According to PET-OMAD-S (machine-learned potential), the (11-20) surface plane of trigonal In2NP (P3m1) (7.8 Å film) has a surface energy γ of 0.5 J/m^2.
According to DFT (LDA), MgCd2Se2S (P21) has a volume of 26 Å³/atom.
According to PBE+D3(BJ), WMoS2Se2 (Pm) has a unit cell dimension a of 5.565 angstrom, a cell length b of 3.216 angstrom, a unit-cell edge length c of 12.48 angstrom and a conventional-cell β of 90.47 degrees.
According to TPSS, a hafnium-for-titanium substitution in cubic TiMo (Pm-3m) (1 in 16) (remark: doubtful: it includes the strain energy of another functional's geometry) has an energy of substitution of 0.3 eV.
At the DFT-PBEsol level, Ti5Ni2PdSi8 (Pm) shows an E_form of -0.6 eV atom⁻¹.
According to PBE0+D3(BJ), tetragonal Ba3SrZr2Sn2O12 (I4mm) (remark: doubtful: it includes the strain energy of another functional's geometry) has an alloy formation enthalpy from the P4/mmm parent compounds Ba2ZrSnO6 and Sr2ZrSnO6 of 0.591 meV/atom.
At the DFT-PBEsol level, a neutral cobalt antisite on the mercury site in orthorhombic Y3Hf3CoHg2 (Amm2) (27-atom cell) shows a density of states within about 0.4 eV of the Fermi energy of 1.158 states/eV per atom.
At the PET-MAD-S 1.6 (machine-learned potential) level, Al3GaAs3Sb (Pm) shows an E_form of -0.5 eV atom⁻¹.
At the DFT-PBEsol level, a neutral fluorine interstitial in cotunnite-type calcium dihydride (Pnma) (24-atom cell) (remark: doubtful) shows a cell spin magnetic moment of 0.002 μ_B and a maximum local spin moment of 0.000 μ_B.
At the DFT-PBEsol level, a neutral In vacancy in CuAu-ordered InGaSb2 (P-4m2) (32-atom cell) (remark: doubtful) shows a cell spin magnetic moment of 0.002 μ_B and a maximum local spin moment of 0.000 μ_B.
According to DFT-PBE, monoclinic ordered Sc0.5Ga0.5N (Cm) (under +1% of biaxial strain in the (11-20) plane) has a calculated largest energy gap near the Fermi level of 2.026 eV and a calculated ε(lowest unoccupied) − ε(highest occupied) of 2.026 eV.
According to revPBE, a two-dimensional (2D) nanosheet of SnGe2S5Se (remark: doubtful) has an ionization energy of 6.3 eV.
At the r²SCAN+rVV10 level, a vanadium-for-zirconium substitution in trigonal ZrTa2C3 (P-3m1) (1 in 4) shows a density of states within about 0.4 eV of the Fermi energy of 0.330 states/eV per atom.
At the DFT-r2SCAN level, cubic ordered AlAs0.75P0.25 (P-43m) shows a K0 of 80 GPa.
According to WC, a neutral missing tin atom (site 2 of 2) in rhombohedral MgZnSn2O6 (R3) (40-atom cell) has a calculated largest energy gap near the Fermi level of 1.447 eV and a calculated ε(lowest unoccupied) − ε(highest occupied) of 0.000 eV.
According to DFT-PBEsol, a neutral missing oxygen atom (next to 1 Ge and 2 Sn) in rhombohedral ordered Sn0.75Ge0.25O2 (R-3) (24-atom cell) has a calculated largest energy gap near the Fermi level of 1.091 eV and a calculated ε(lowest unoccupied) − ε(highest occupied) of 1.091 eV.